First-principles data

| Compound | Space group | System | Method | Result |
|---|---|---|---|---|
| Hf2FePtBi2 | I-42d | - | DFT (r2SCAN) | highest phonon frequency 272 cm-1; highest longitudinal phonon frequency at gamma 268 cm-1; mean phonon frequency 136 cm-1; Debye temperature of the mean phonon frequency 261 K; widest phonon gap 40 cm-1; zero point energy 25.3 meV/atom |
| BaMoO4 | I41/amd | - | hybrid DFT (HSE06) | electronic permittivity 2.90; refractive index 1.70; birefringence 0.111; reflectance below the gap 0.068; electronic polarisability 10.6 Å³ per formula unit |
| Mn3AuN | Pm-3m | - | DFT (r2SCAN) | vibrational free energy (50 K) 47 meV/atom; vibrational free energy (100 K) 44 meV/atom; vibrational free energy (200 K) 30 meV/atom; vibrational free energy (298 K) 6 meV/atom; vibrational free energy (600 K) -106 meV/atom; vibrational free energy (1000 K) -312 meV/atom |
| Ti2Sn3O10 | Cmm2 | holes | HSE06 + spin-orbit coupling | highest power factor over relaxation time (300 K) 3.6 ×10¹⁰ W/(m K² s); highest power factor over relaxation time (600 K) 8.0 ×10¹⁰ W/(m K² s); highest power factor over relaxation time (900 K) 14 ×10¹⁰ W/(m K² s) |